Calculated properties

Task: estimate the DD-r2SCAN result for a substitutional C impurity at the La site in hexagonal lanthana (spin-polarized, total moment 1 μB at charge state 0 and 0 μB at charge state -1, not the lowest-energy structure but a metastable one at charge state 0) (remark: it has rearranged away from the named sites; one charge is never the lowest (negative U); other motions may carry the capture; one vibration describes it poorly; such barriers missed their lab check, and real ones can be far lower).
Answer: Eb (Marcus), electron capture, q = 0 0.10 eV

Task: estimate the CCSD(T)//ωB97X-D3(BJ) result for gas-phase negative ion formation via e⁻ + CoCl(CO)3 → Co(CO)3⁻ + Cl (remark: not checked against measurements; a large triples correction; a ground state's spin is unsure).
Answer: 0 K thermochemical threshold energy 1.27 eV

Task: estimate the RPBE//rev-vdW-DF2 result for the elementary reaction SiH3Cl* → SiH3* + Cl* on Si-terminated WSi2(112) (tetragonal phase) at a preadsorbed Si coverage of 14.5 nm⁻² (slab area 1.24 × 10⁻¹⁴ cm² per cell) (remark: the search may have missed a lower arrangement of the layer).
Answer: transition-state energy relative to the gas-phase reactant 0.59 eV and coverage-induced shift of the transition-state energy from its clean-surface value, both relative to the gas phase 0.00 eV

Task: estimate the ωB97M-V/SMD//B3LYP-D4 result for the transition state in the aqueous oxidation of the Si-H bond of SiH-H on an edge of a ten-atom cage cut from silicon and capped with H, as on a (100) face (a cluster model of silicon) by H2SO5 (3 further explicit waters, etchant at 1 mol/L, its parts already together, one-step oxidation; at this point: Si-O forms, H-O forms, Si-H breaks, O-O breaks and H transfer) (remark: probably too high, as this functional overestimates saddles with a long O-O bond).
Answer: WBI of the Si–H bond to the leaving group 0.65, IAO atomic charge at the Si centre 0.27 e, IAO partial charge of the leaving hydrogen atom -0.01 e and Wiberg index for the partially formed Si-O bond 0.11

Q: What does rev-vdW-DF2 give for the band of the Hf-O stretch of O bonded to Hf and Si (mixed with the Si-O stretch of O bonded to Hf and Si; motion of the slab's own bonds; one mode per cell) at the reacting site after the step O-H* + HfCl4 → O-HfCl3* + HCl on Si0.5Ge0.5(100) with OH at each dimer's Si site and H at its Ge site, arranged on alternate sides of the dimer row (computational cell 1.2 nm² in area) (remark: one random arrangement of the alloy; the product may have lower forms)?
A: The average length of the stretching bonds is 1.891 Å.

Q: What does HSE06 give for a Pt interstitial in alpha-gallium nitride (charge +3, spin 1/2, about C1 symmetry, nucleus: Ga with 4 N at 1.93 to 1.98 Å, 4.32 Å from the atom with the most spin) (remark: this charge is never the stable one; the isotropic part lacks core polarization)?
A: The smallest-magnitude principal value of the ⁶⁹Ga hyperfine tensor is 70.3 MHz, the intermediate-magnitude principal value of the ⁶⁹Ga hyperfine tensor is 70.3 MHz and the largest-magnitude principal value of the ⁶⁹Ga hyperfine tensor is 117 MHz.

Task: estimate the r2SCAN + Kubo-Greenwood on PBEsol geometries result for randomly distributed substitutional Ti on Al sites in IrAl in Pm-3m (concentration 6% on the aluminum sublattice, 2.8 per 100 sites overall, frozen ions, orientationally averaged) (remark: the extrapolation to zero broadening is over 20% unsure; spin-orbit coupling, which is left out, would probably raise it).
Answer: residual resistivity ρ0 44.9 μΩ-cm and residual resistivity per unit defect concentration 16 μΩ cm per % of sites

Q: What does RPBE//rev-vdW-DF2 give for SiH3 on Si-terminated NbSi2(10-12) with 7.8 preadsorbed CH3O per nm² (slab area 1.53 × 10⁻¹⁴ cm² per cell) (remark: the same calculation in rev-vdW-DF2 missed its lab check on clean surfaces; the surface itself rearranges; the layer rearranges into a higher form than its reference, and a lower one may exist)?
A: The formation energy ΔEf with respect to gaseous SiH4 and H2 is 0.86 eV and the adsorption energy relative to that on the clean surface (positive = destabilized) is 1.27 eV.